Formula & Symmetry & Case & Theory & Remark & Result \\
\hline
(110) Ru2AlSi surface & P4/mmm & 4.1 Å thick film & DFT (r2SCAN) & - & theoretical band gap Eg 0.0 eV \\
Ag5Al & - & (10-10) thin film, t_film ≈ 9 Å, surface ∥ parent {11-20}_hex, Cu replacing the outermost Ag & hybrid DFT (HSE06) & - & theoretical band gap Eg 0.0 eV \\
HfZrCSb & P-3m1 & - & hybrid DFT (HSE06) & - & theoretical band gap Eg 0.0 eV \\
LaRhSn5 & P4/mmm & neutral vacancy on the Sn sublattice (VSn) (12-fold site), supercell of 28 atoms & hybrid DFT (HSE06) & - & density of states N(E) averaged over approximately EF ± 0.4 eV 0.387 states/eV per atom \\
Sb2SnTeSe4 & P1 & - & MS-B86bl & doubtful: it includes the strain energy of another functional's geometry & Sb2SnSe5–Sb2SnTe5 mixing energy (P1 endmembers as reference) 11.85 meV atom⁻¹ \\
Pd6BBi2 & Fm-3m & (111) surface, 19.3 Å film & vdW-DF & doubtful: it includes the strain energy of another functional's geometry & surface energy γ 0.7 J/m^2 \\
CaZnGe & P63/mmc & neutral vacancy on the Ge sublattice (VGe), vs. pure elements, 24 atoms/cell & DFT (r2SCAN) & - & formation enthalpy 2.6 eV \\
TaNbMoP3 & Cm & (010) surface, 9.8 Å film & DFT (r2SCAN) & - & work function Φ 4.3 eV \\
(100) LaRhSiN surface & P4/nmm & 4.0 Å thick film & DFT (PBEsol) & - & density of states N(E) averaged over approximately EF ± 0.2 eV 0.523 states/eV per atom \\
Fe4PtPd2Ni3 & P4mm & (110) surface, 5.5 Å film & DFT (r2SCAN) & - & work function Φ 4.7 eV \\
(100) Ir3Cu4Al3 surface & P2/m & 16.9 Å thick film & DFT (r2SCAN) & - & theoretical band gap Eg 0.0 eV \\
La4Pt & I4/m & neutral H interstitial (H(i)), vs. pure elements, 25 atoms/cell & MACE-MPA-0 (machine-learned potential) & - & formation enthalpy -0.9 eV \\
MgCd2Te3 & P3m1 & Bi dopant on a Te site (BiTe) (site 3 of 6), 1-in-18 replacement & HSEsol & doubtful & M_tot per cell 0.000 μB; maximum atom-resolved spin moment 0.000 μB \\
(010) alpha-PbCl2-type manganese(II) fluoride surface & - & 10.5 Å thick film & DFT (PBEsol) & not the ground state & IP 5.4 eV \\
CoPt2Ni2 & R3m & neutral O interstitial, 35-atom cell, from the pure elements & DFT (r2SCAN) & - & formation enthalpy 3.3 eV \\
Tb2NiAs2 & P63/mmc & - & PBEsol+DMFT & - & largest long-lived d-shell local moment in the paramagnetic state 0.028 μB; largest instantaneous d-shell magnetic moment 0.962 μB \\
Mg4LaY & F-43m & Ag dopant on a Mg site (AgMg), 1-in-32 replacement & MS1 & - & density of states N(E) averaged over approximately EF ± 0.4 eV 0.943 states/eV per atom \\
V5P3 & P63/mcm & neutral V vacancy (15-fold site), 32-atom cell, P-rich & hybrid DFT (HSE06) & doubtful: it includes the strain energy of another functional's geometry & formation enthalpy 0.3 eV \\
CaMgIn & P4/nmm & - & r²SCAN-L & doubtful & density of states N(E) averaged over approximately EF ± 0.2 eV 0.437 states/eV per atom \\
Y8Sb3Te4 & C2/m & - & DFT (r2SCAN) & - & lattice parameter along the a axis 12.22 Å; b 12.24 Å; unit-cell edge length c 8.636 Å \\
NbVAl2 & P4/mmm & Cr dopant on a vanadium site (Cr(V)), 25% Cr doping & DFT (LDA) & - & density of states N(E) averaged over approximately EF ± 0.4 eV 0.727 states/eV per atom; M_tot per cell 0.001 μB; maximum atom-resolved spin moment 0.001 μB \\
AlB2-type magnesium diboride & - & Cr dopant on a Mg site (CrMg), 1-in-8 replacement & DFT (r2SCAN) & - & lattice parameter along the a axis 3.055 Å; unit-cell edge length c 3.447 Å; average distance from the dopant site to its 12 nearest neighbors 2.428 Å; per-atom volume change ΔV/V0 -2.633 % \\
(101) Pt2Ag3 surface & I4/mmm & 11.0 Å thick film & HSE12 & - & theoretical band gap Eg 0.0 eV \\
AgAuAl2O4 & P-6m2 & (11-20) surface, 5.8 Å film & DFT (PBEsol) & - & IP 4.6 eV \\
tin dioxide (SnO2) & Pnma & (001) slab, 16.9 Å thick film & MACE-MPA-0 (machine-learned potential) & - & surface energy γ 0.7 J/m^2 \\
ZrTiSiGeTe2 & Pmm2 & - & DFT (LDA) & - & density of states N(E) averaged over approximately EF ± 0.4 eV 0.279 states/eV per atom \\
(100) MgAgZn2 surface & I-4m2 & 6.1 Å thick film & DFT (r2SCAN) & - & mean nearest-neighbour distance 2.697 Å \\
ScPtZn & P-62m & - & DFT (r2SCAN) & - & mean atomic volume 17 A^3/atom \\
Sc2Ni4GaGe3 & P-4m2 & Zn dopant on a Ga site (ZnGa), 1-in-4 replacement & rev-vdW-DF2 & doubtful: it includes the strain energy of another functional's geometry & substitutional energy 0.4 eV \\
AgCu2 & Cm & Zn dopant on a Cu site (ZnCu) (site 3 of 6), 1-in-24 replacement & DFT (r2SCAN) & - & substitutional energy -0.3 eV \\
(110) Nb2Mo3 surface & P4/mmm & 6.7 Å thick film & r²SCAN+SOC & - & theoretical band gap Eg 0.0 eV \\
Cu3AsS4 & I-42m & Au dopant on a Cu site (AuCu) (site 1 of 2), 1-in-12 replacement & DFT (PBEsol) & - & density of states N(E) averaged over approximately EF ± 0.4 eV 0.282 states/eV per atom \\